- Pt(PF<sub>3</sub>)* dissociation to Pt* + PF<sub>3</sub>* on the Si-terminated (011) surface of PtSi, axes ordered b < a < c, with a precoverage of 10.1 Si per nm², 1.58 nm² cell: optB88-vdW//rev-vdW-DF2 (remark: the same calculation in rev-vdW-DF2 missed its lab check on clean surfaces' barriers; the saddle has no imaginary mode on a rigid slab; it binds differently on the clean surface) energy of the transition state less that on the clean surface, both relative to the gas -1.04 eV
- bare W(110), surface W atom (bonded to 10 W, and to C and In of the adsorbate; level with the adsorbate-free surface's top heavy atom) beside the adsorbed product of the step InMe3 → InMe2* + Me*, coverage 0.88 per nm²: RPBE ΔSCF on r2SCAN+rVV10 geometries (remark: its lab check passed, but had no case like this; the product may have lower forms) core-level W 4f7/2 binding energy (from the Fermi level, calibrated to one measured line) 31.25 eV, core-level W 4f7/2 binding-energy shift (relative to the substrate's own line) -0.14 eV
- product complex of the gas-phase protolysis Ir(acac)3 + HI → Ir(acac)2I + Hacac, singlet; Hacac: acetylacetone (enol), acac: acetylacetonate: ωB97X-D3(BJ) Ir-O distance (bond that the reaction breaks) 2.07 Å, Ir-O Mayer bond order (bond that the reaction breaks) 0.38, H-I distance (bond that the reaction breaks) 3.32 Å, H-I Mayer bond order (bond that the reaction breaks) 0.00, Ir-I distance (bond that the reaction forms) 2.61 Å, Ir-I Mayer bond order (bond that the reaction forms) 0.83
- monoclinic HfO<sub>2</sub>(-111) with a hydroxylated surface of 2.3 μ1-OH and 2.3 bridging OH per nm², onto which 0.8 HCl per nm² were added, recoil ejection of HfCl from the surface, kick along the outward normal to the group HfCl as a whole, which has 6 Hf-O bonds to the surface and whose Hf lies 2.41 Å below the highest atom, 1.31 nm² cell at 0 K, one trajectory after a recoil of 14.87 eV, the departing fragment being the kicked atoms with any ligands that hung on them, less any that have broken away: r2SCAN molecular dynamics (remark: may be off, as the trajectory didn't conserve energy well) rise of the departing fragment (at 14.8 fs) 0.53 Å, rise of the departing fragment (at 29.8 fs) 1.02 Å, rise of the departing fragment (at 47.8 fs) 1.53 Å, rise of the departing fragment (at 68.8 fs) 2.02 Å, rise of the departing fragment (at 94.3 fs) 2.51 Å, rise of the departing fragment (at 130.3 fs) 3.01 Å
- ordered In<sub>0.25</sub>Al<sub>0.75</sub>P [P-43m], yttrium on the aluminum site (YAl), an ordered alloy: DFT-HSE06 only stable charge 0.00 e
- amorphous gallium-zinc oxide (1:1 Ga:Zn), 90 O atoms, defect-free, quenched sample 8: DFT-r2SCAN (remark: not checked against measurements; a learned potential made the glass) mean initial-state O 1s binding-energy shift (of the 33 bonded to 2 Ga and 1 Zn, relative to the mean of all) 0.02 eV, mean initial-state O 1s binding-energy shift (of the 12 bonded to 2 Ga and 2 Zn, relative to the mean of all) 0.09 eV, mean initial-state O 1s binding-energy shift (of the 7 bonded to 3 Ga, relative to the mean of all) 0.36 eV, mean initial-state O 1s binding-energy shift (of the 12 bonded to 1 Ga and 2 Zn, relative to the mean of all) -0.43 eV, mean initial-state O 1s binding-energy shift (of the 19 bonded to 1 Ga and 3 Zn, relative to the mean of all) 0.14 eV
- amorphous InGaZnO<sub>4</sub> slab bearing 6.9 OH per square nanometer of surface, band of the antisymmetric W-F stretch of F bonded to W (mixed with the W-O stretch of OH bonded to Ga and W; the lower in wavenumber of 2 such; one mode per cell) at the reacting site after the step O-WF5* + H2O → O-WF4(OH)* + HF (earlier: WF6 binds at O-H and loses F as HF), 1.2 nm² cell: DFT-PBEsol (remark: not checked against measurements; one small patch, and a learned potential made the glass; the product may have lower forms; rough, from few k-points) infrared intensity (per cell, summed over both in-plane directions) 4.9 km/mol
- bare wurtzite ZnO(10-10), ordered monolayer of the phosphonic acid C6H2F5O3P (R-PO(OH)2 → RPO3H* + H*, R = pentafluorophenyl, H* on a surface anion), 2.39 molecules per nm², 2 per cell: rev-vdW-DF2 (remark: this kind of calculation missed its lab check; such tilts were far too large; protons moved, so the layer isn't quite the equation's product) mean tilt of the tails from the surface normal 42 degrees
- indium on the silicon site near the interface of a-SiO<sub>2</sub> on a-InGaZnO<sub>4</sub>, 1.4 Å into the amorphous SiO2 from interface 1, at a site bonded to 4 O: DFT-HSE06 (remark: one site in one model; this method missed its lab check; includes rebonding) mass-weighted displacement ΔQ between the charge states (+1/0) 9.6 amu^½ Å
- wurtzite GaN [P63mc], Sc on Ga's site next to a vacancy of N, charge +2, spin 1/2, about Cs symmetry, nucleus: Ga with 3 N at 1.88 to 1.90 Å, 3.34 Å from the atom with the most spin, mean of 2 alike: r2SCAN on HSE06 geometries quadrupole coupling eQVzz/h of ⁶⁹Ga 79.5 MHz, net spin on the atom (in its Voronoi cell) 0.153 electrons
- aqueous cleavage of the Si-Si bond of SiH-Si at a corner of a ten-atom cage cut from silicon and capped with H, as on a (111) face (a cluster model of silicon) by HF with H3O⁺, 3 further explicit waters, etchant at 1 mol/L, its parts already together, direct path with no adduct: ωB97M-V/C-PCM//B3LYP-D4 (remark: this method missed its lab check; the change with temperature is unreliable) log10 of the Eyring rate per bond in s⁻¹ (80 °C, 1 mol/L of preassociated etchant) -14.6
- In-Ga-Zn oxide (amorphous, 10:1:1 metal atomic ratio), O atom (bonded to 4 In; 2.97 Å from the defect) at an O vacancy (charge 0; the missing O was bonded to 3 In; nearest metals In at 2.1 Å, In at 2.2 Å, In at 2.8 Å, In at 3.6 Å and In at 3.6 Å): DFT-r2SCAN (remark: such values missed their lab check; a learned potential made the glass; it may ionize in a larger cell; includes a lasting rearrangement of the glass) quadrupole coupling C_Q of ¹⁷O -2.21 MHz, field-gradient asymmetry η 0.79
- (0001)-oriented beta-Si<sub>3</sub>N<sub>4</sub> with surface concentrations of 6.0 NH<sub>2</sub>/nm2 and 6.0 NH/nm2, reaction B-N-H* + AlMe3 → B-N-AlMe2* + CH4 (next cycle's ligand exchange; following N-H* + BCl3 → N-BCl2* + HCl and then N-BCl2* + NH3 → N-BCl(NH2)* + HCl and then N-BCl(NH2)* + NH3 → N-B(NH2)2* + HCl; the grafted B is bonded to one NH of the surface), 1.50 nm² cell: HSE06-D3(BJ)//r2SCAN+rVV10 (remark: r2SCAN+rVV10 missed its lab check on barriers) activation barrier (from the adsorbed state) 1.27 eV, transition-state energy (relative to the separated reactants) -0.19 eV, reverse barrier (from the adsorbed products) 1.86 eV
- Rh interstitial in a-Ge<sub>2</sub>As<sub>3</sub>Se<sub>5</sub>, charge +1, mean over cells: DFT-r2SCAN (remark: not checked against measurements; a learned potential made the glass; the guest binds to a flaw of the glass in some cells; may be too low, as a lower state was found; a lower path may be missing) barrier to migrate 10 Å from its lowest site 1.71 eV
- rearranged form of α-cristobalite SiO2(101) with NH2, recoil ejection of Si(NH2) from the surface, kick along the outward normal to the group Si(NH2) as a whole, which has 3 Si-O bonds to the surface and whose Si lies 2.35 Å below the highest atom, 1.63 nm² cell at 0 K: DFT-r2SCAN mean length of its Si-O bonds to the surface (before the kick) 1.62 Å, Si-N bond length within the group (before the kick) 1.70 Å, mean N-H bond length within the group (before the kick) 1.02 Å, total Bader charge of the group (before the kick) 2.44 e, Bader charge of the kicked Si (before the kick) 3.20 e, mean Bader charge of the O bonded to it (before the kick) -1.62 e
- (2×2) phase of fcc-site O on Pt(111) at 1/4 ML coverage, surface O atom (bonded to 3 Pt, and to Si of the adsorbate; 0.2 Å above the adsorbate-free surface's top heavy atom) beside reacted SiMe3Cl (split into C3H9Si (on O) and Cl (on Pt)), coverage 0.94 per nm²: PBEsol ΔSCF on r2SCAN+rVV10 geometries (remark: its lab check passed, but had no case like this; other products may be lower) core-level O 1s binding energy (from the Fermi level, calibrated to one measured line) 530.61 eV
- aqueous cleavage of the Si-O bond of Si(OH)2-O in the ring Si(OH)2O(SiH2O)4 (a cluster model of SiO2) by OH⁻ with N(CH3)4⁺, 3 further explicit waters, etchant at 1 mol/L, its parts already together, associative path: LC-ωPBE-D3(BJ)/SMD//B3LYP-D4 (remark: this method missed its lab check) Gibbs energy of the reactant complex relative to the separated reactants (25 °C) -35.5 kJ/mol, Gibbs energy of the first transition state relative to the separated reactants (Si-O forms and H transfer, 25 °C) 35.0 kJ/mol, Gibbs energy of the intermediate relative to the separated reactants (adduct, 25 °C) -11.1 kJ/mol, Gibbs energy of the second transition state relative to the separated reactants (Si-O breaks, 25 °C) 15.8 kJ/mol, Gibbs energy of the product complex relative to the separated reactants (25 °C) -30.3 kJ/mol
- bare La<sub>2</sub>O<sub>3</sub>(0001) in its hexagonal polymorph, ordered monolayer of the phosphonic acid C12H27O3P (R-PO(OH)2 → RPO3H* + H*, R = dodecyl, H* on a surface anion): optB88-vdW on rev-vdW-DF2 geometries (remark: not checked against measurements; a small difference, which magnifies errors; at one density or more, protons moved, so the layer isn't quite the equation's product; at one density or more, includes a rearrangement of the surface) reaction energy per added molecule (on going from 2.99 to 3.74 per nm², negative if favourable) -4.7 eV, reaction energy per added molecule (on going from 3.74 to 4.99 per nm², negative if favourable) -0.2 eV
- bare Cu(100) following fluorine adsorption, 1.0 × 10¹⁴ cm⁻² F added, removal of one surface atom as CuF(g), 1.01 nm² cell: RPBE//r2SCAN+rVV10 (remark: not checked against measurements; an upper bound) removal energy (at the easiest site found, with any ligands taken from the surface) 2.99 eV
- Ir interstitial in a-TiO<sub>2</sub>, charge +1, mean over cells: r2SCAN+rVV10 on r2SCAN geometries (remark: not checked against measurements; a learned potential made the glass) barrier to migrate 10 Å from its lowest site 2.50 eV
- the reaction CuH* → Cu* + H* on Al/Cu-terminated η2-CuAl(001) (axes b < c < a): optB88-vdW//rev-vdW-DF2 (remark: this method puts whole depositions too far uphill) reaction energy (each species adsorbed separately) 0.46 eV
- Y interstitial in a-Ru<sub>46</sub>W<sub>28</sub>N<sub>26</sub>, relaxed from the largest voids, mean over sites: RPBE on r2SCAN geometries (remark: the same calculation in r2SCAN missed its lab check; a learned potential made the glass; the glass settled further at some sites; an estimate, as the glass settled further at some sites; single hops understate the barrier to diffusion) solution energy at the easiest hop's saddle (against bulk Y) -0.12 eV
- In-Ga-Zn oxide (amorphous, 3:1:2 metal atomic ratio), In atom (bonded to 5 O; 3.59 Å from the defect) at an O vacancy with one H 2.1 Å away (charge -1; as H on metal; the missing O was bonded to 3 In; the metals nearest to the vacant site are In at 1.8 Å, In at 2.1 Å, In at 2.5 Å, In at 3.7 Å and In at 3.7 Å): LAK on r2SCAN geometries (remark: such values missed their lab check, which had only other elements; a learned potential made the glass; the structure isn't a minimum in HSE06; it may ionize in a larger cell; metals trap two of the electrons, and in HSE06 such forms are almost never as stable as charge +1; the sign means little, as η is near 1) quadrupole coupling C_Q of ¹¹⁵In 180 MHz
- TaI<sub>5</sub>·CH<sub>3</sub>CH(CH<sub>3</sub>)OH adduct preceding gas-phase protolysis to Ta(CH<sub>3</sub>CH(CH<sub>3</sub>)O)I4 and HI, singlet: ωB97X-D3(BJ) Ta-I distance (bond that the reaction breaks) 2.69 Å, Ta-I Mayer bond order (bond that the reaction breaks) 1.12, H-O distance (bond that the reaction breaks) 0.97 Å, H-O Mayer bond order (bond that the reaction breaks) 0.92, Ta-O distance (bond that the reaction forms) 2.25 Å, Ta-O Mayer bond order (bond that the reaction forms) 0.35